Calculated properties

Compound, Space group, Functional, Theoretical electronic band gap [eV]
Bi2HgO6, P-31m, HSE06, 0.49